We ran r2SCAN on Sc2ZnSnO6 in R3 (+1% uniaxial strain along [0001]) and found that its lowest q = 0 optical phonon frequency ν_opt (minus sign if imaginary) is 107.3 cm⁻¹, its ε∞ (isotropic average) is 4.290, its long-wavelength index of refraction (isotropic average) is 2.071 and its ne − no is -0.042.